RbVN2 (I-42d, no. 122) by r2SCAN+rVV10 -> theoretical density 4.07 g/cm3, energy relative to competing phases -176 meV/atom, crystal binding energy relative to isolated atoms 4.83 eV/atom
Ba3AlAs3 (Cmce, no. 64) by r2SCAN+rVV10 -> theoretical density 4.86 g/cm3, energy relative to competing phases -43 meV/atom, crystal binding energy relative to isolated atoms 4.09 eV/atom [lab value: density 4.87 g/cm³ (orthorhombic, 200 K, from X-ray cell)]